{"formula": "α-cristobalite SiO2(101) with 4.9 single silanols per nm²", "case": "band of the bend of OH bonded to Si (the lower in wavenumber of 2 such; one mode per cell) at the reacting site after the step O-HfCl3* + tBuOH → O-HfCl2(OtBu)* + HCl (earlier: HfCl4 binds at O-H and loses Cl as HCl), 1.6 nm² cell", "xc": "DFT-PBEsol", "remark": "such values missed their lab check in r2SCAN+rVV10; the product may have lower forms", "harmonic wavenumber [cm-1]": 869}